First-principles data

Q: What does r²SCAN+rVV10 give for cubic Si(100) with a perovskite CaSnO3(010) overlayer, coincidence cell 3?
A: The ideal work of separation is 2.16 J m⁻², the shortest distance across the interface is 1.65 Å and the interface dipole (ID) is -1.01 eV.

Q: What does r²SCAN+rVV10 with HSE06 band edges give for the cubic CdS(110)/cubic GaSb(110) heterojunction?
A: The barrier height for holes going from CdS to GaSb is -1.93 eV and the barrier height for electrons going from GaSb to CdS is -0.434 eV.

Task: estimate the r²SCAN+rVV10 result for zinc-blende ZnTe(110) with a double perovskite Ca3WO6(001) overlayer.
Answer: ideal work of separation 0.656 J m⁻², shortest distance across the interface 1.93 Å and interface dipole (ID) -1.43 eV

Task: estimate the r²SCAN+rVV10 with HSE06 band edges result for Pa-3 MgSe2(100) on P63mc CdSe(10-10).
Answer: barrier height for holes going from MgSe2 to CdSe 0.156 eV and barrier height for electrons going from CdSe to MgSe2 1.36 eV

Q: What does r²SCAN+rVV10 give for orthorhombic CrB(010) with an α-Pt2Si(101) overlayer?
A: The ideal work of separation is 3.56 J m⁻², the shortest distance across the interface is 2.21 Å and the Φ(Pt2Si) − Φ(CrB) is 0.765 eV.

Q: What does DFT-r2SCAN give for Ir3Ta/SiO2 (remark: a learned potential made the glass)?
A: The effective work function is 4.74 eV, the vacuum WF of the gate electrode with the dielectric removed is 4.73 eV and the unrelaxed work of adhesion is 1.24 J m⁻².

Task: estimate the r²SCAN+rVV10 with HSE06 band edges result for a film of tetragonal CoPt(001) on cubic InP(100) (remark: this method failed a lab check: a barrier's change between two metals on one substrate).
Answer: barrier height ΦBn 0.733 eV and barrier height ΦBp 0.649 eV

Task: estimate the HSE06 with spin–orbit coupling result for GaSb/In0.6875Ga0.3125As0.9375Sb0.0625 on GaSb(001).
Answer: barrier height for electrons going from GaSb to In0.6875Ga0.3125As0.9375Sb0.0625 -0.870 eV, barrier height for holes going from GaSb to In0.6875Ga0.3125As0.9375Sb0.0625 0.395 eV, calculated band gap of GaSb 0.589 eV and calculated band gap of In0.6875Ga0.3125As0.9375Sb0.0625 0.114 eV

Q: What does r²SCAN+rVV10 give for cubic TiC(100) with a cubic TaN(100) overlayer?
A: The ideal work of separation is 4.39 J m⁻², the shortest distance across the interface is 2.16 Å and the Φ(TaN) − Φ(TiC) is -1.38 eV.

Q: What does r²SCAN+rVV10 with HSE06 band edges give for a film of rhombohedral LaCuO3(01-12) on orthorhombic BaTiO3(100), coincidence cell 2 (remark: this method failed a lab check: a barrier's change between two metals on one substrate)?
A: The barrier height ΦBn is 1.02 eV and the barrier height ΦBp is 2.50 eV.

Q: What does r²SCAN+rVV10 give for monoclinic V2O5(001) with a hexagonal YGa2(0001) overlayer?
A: The shortest distance across the interface is 2.19 Å and the interface dipole (ID) is -3.37 eV.

Task: estimate the r²SCAN+rVV10 result for cubic NaCl(100) with a cubic ZnSe(100) overlayer.
Answer: ideal work of separation 0.445 J m⁻², shortest distance across the interface 2.61 Å and interface dipole (ID) 1.36 eV

Q: What does r²SCAN with HSE06 band edges give for TaSi3/HfO2 (remark: a learned potential made the glass; doubtful)?
A: The barrier height ΦBp is 3.88 eV.

Q: What does r²SCAN+rVV10 with HSE06 band edges give for a film of orthorhombic Ir2Si(010) on triclinic HfZrO4(001) [baddeleyite (001)], coincidence cell 2 (remark: this method failed a lab check: a barrier's change between two metals on one substrate)?
A: The barrier height ΦBn is 1.54 eV and the barrier height ΦBp is 3.83 eV.

Task: estimate the r²SCAN+rVV10 with HSE06 band edges result for a MoTe2/WSeTe van der Waals heterostructure.
Answer: barrier height for electrons going from WSeTe to MoTe2 -0.497 eV

Task: estimate the r²SCAN+rVV10 result for orthorhombic SrH2(001) with a rhombohedral Sb2Te3(0001) overlayer.
Answer: ideal work of separation 0.332 J m⁻², shortest distance across the interface 2.78 Å and interface dipole (ID) 0.466 eV